[BEEF-vdW] MgAu6Zn5 (space group C2/m), neutral Zn vacancy (site 1 of 3), 24-atom cell (remark: doubtful): density of electronic states g(E) within roughly 0.4 eV on either side of the Fermi level = 0.249 states/eV per atom
[LDA] Sc5MnCu4 (space group P4/mmm): density of electronic states g(E) within roughly 0.2 eV on either side of the Fermi level = 0.949 states/eV per atom, spin polarization ratio near the Fermi energy = -26.69 %, largest local spin magnetic moment μ_spin = 1.384 μB
[HSE06] spinel Sc2CdS4: computed bandgap = 1.95 eV [expt.: band gap 2.3 eV (spinel)]
[HSE06] In3GaPSb3 (space group R3m), (11-20) surface, 8.8 Å film: electron affinity (EA) = 3.63 eV
[r2SCAN] thorium nickel silicide ThNiSi (space group I41md), (110) slab, 4.3 Å film: surface formation energy = 1.55 J/m2
[HISS] Ti2Pt9Pd intermetallic (space group P4/mmm): density of electronic states g(E) within roughly 0.4 eV on either side of the Fermi level = 0.511 states/eV per atom
[r2SCAN] CaBi2ZrO6 (space group R3), neutral O vacancy (4-fold site), 30-atom cell, from the pure elements: energy of formation = 4.33 eV
[HISS] rubidium zirconium bromide Rb2ZrBr6, (111)-cut slab, about 12 Å thick (on the ordered crystal's own axes): electron affinity (EA) = 3.06 eV
[rev-vdW-DF2] NaZr2AsTe2 (space group R-3m), Ta on the Zr site, 1 in 8 (remark: doubtful: it includes the strain energy of another functional's geometry): substitution energy E_sub = 2.11 eV
[PBEsol] Zr6Zn5In intermetallic (space group Immm): cell volume per atom = 18.4 A^3/atom
[HSE06] (100)-oriented Pb3SSeTe surface (space group C2/m), 13.0 Å film: computed bandgap = 1.14 eV
[PBEsol] MoCoP (space group Pnma), neutral P vacancy, 24-atom cell, from the pure elements: energy of formation = 3.72 eV
[TASK] Ga2Al2As3Sb (space group Cmm2), Si on the As site (site 1 of 2), 1 in 12: computed widest DOS gap near the Fermi level EF = 1.295 eV, computed HOMO-LUMO energy gap ΔEHL = 0.000 eV
[PBEsol] GaAlNP (space group Pmn21), neutral Ga-on-P antisite, 32-atom cell: average outward relaxation of the first-neighbor shell around the defect = 0.082 Å, largest atomic shift in the host crystal = 0.325 Å
[SevenNet-l3i5 (machine-learned potential)] CdZn4Se2Te3 (space group Cm), P on the Te site (next to 3 Cd and 1 Zn), 1 in 9: substitution energy E_sub = 0.84 eV
[HSE06] Cd3Sn2PbAs3Sb3 (space group Cm): computed bandgap = 0.00 eV